First-principles data

When wurtzite CdS [P63mc] (-2.25% uniaxial strain along [1-100], other dimensions held) is calculated with optB86b-vdW, the lowest optical phonon at the zone centre (negative if imaginary) is 35.22 cm⁻¹.
We ran DFT (PBEsol) on HfNiZn₂ [F4̄3m, #216] (cell parameters taken from HfPdZn₂) (remark: doubtful: differences from other cells or methods may come from unequal k-meshes, smearings or other settings) and found that its lowest optical phonon at the zone centre (negative if imaginary) is 107.8 cm⁻¹.
We ran PET-OMat-S (machine-learned potential) on TiNbNi8Ga2 [P-1] and found that its formation energy is -0.31 eV per atom.
When Al₂NiRh [P3m1, #156] is calculated with OFR2, the formation energy is -0.26 eV per atom.
When Cu₂S₃SeSnZn [P1, #1] (+1% [010] uniaxial strain) is calculated with PBEsol+D3 (remark: doubtful: the gap is so narrow that the bands may be crossed or inverted), the calculated band gap is 0.04 eV.
We ran MVS on AlGaIn₂Se₄ [C2, #5] (ε_biax = +4.5% in the (001) plane) and found that its calculated smallest direct gap is 1.889 eV.
We ran r2SCAN+D3(BJ) on CuSiO₃ (copper metasilicate) [Pmma, #51] (remark: not the ground state) and found that its longest distance from Si to its first shell of neighbours is 1.661 Å.
When half-Heusler RhSbTi is calculated with PBEsol+DMFT, the largest lasting moment of a d shell in the paramagnet is 0.000 μB and the largest instantaneous moment of a d shell is 1.585 μB.